DFT results

1. non-crystalline Si₃N₄ with 4.3 surface NH₂ and 4.3 surface NH per square nanometer, reaction NH2* + AcOH → OAc* + NH3 (AcOH = acetic acid), supercell area of 1.16 nm²: r2SCAN+rVV10 (remark: its edge-sharing tetrahedra may be unusually reactive; one patch of a glass that a learned potential made; the slab has a lower form) length of the new Si-O bond in the product 1.69 Å
2. amorphous SiO2 with 4.1 OH per nm², reaction O-H* + SiMe3(NEt2) → O-SiMe2(NEt2)* + CH4 (first ligand exchange), 1.45 nm² cell: r2SCAN+rVV10 (remark: one patch of a glass that a learned potential made) length of the new Si-O bond in the product 1.71 Å
3. pristine α-Al₂O₃(0001), reaction SiMe3(NMe2) → SiMe3* + NMe2* (dissociative adsorption), surface supercell of 1.37 nm²: r2SCAN+rVV10 length of the new Si-O bond in the product 1.70 Å, length of the new N-Al bond in the product 1.81 Å
4. Si(100)-(2×1), with one NH2 and one H on each dimer, and every NH2 on the same side of the row, etch step (*Si)2(*SiH)Si(NH2) + H2O(g) + H2O(g) → (*Si)(*SiH)Si(NH2)(OH) + *SiH + H2O(g) (H2O breaking the Si-Si back bond, with a second H2O as the proton's relay), 1.18 nm² cell: r2SCAN+rVV10 length of the new Si-O bond in the product 1.64 Å, length of the new Si-H bond in the product 1.49 Å
5. amorphous HfO₂ with 6.7 OH/nm², reaction O-H* + SiMe3(NHSiMe3) → O-SiMe3* + SiMe3(NH2) (SiMe3(NHSiMe3) = hexamethyldisilazane), supercell area of 1.19 nm²: r2SCAN+rVV10 (remark: one patch of a glass that a learned potential made) length of the new Si-O bond in the product 1.67 Å